With DFT-LDA, we obtain for TaCrMo2N4 [P-6m2] an average DOS within approximately ±0.2 eV of the Fermi level of 0.461 states/eV per atom.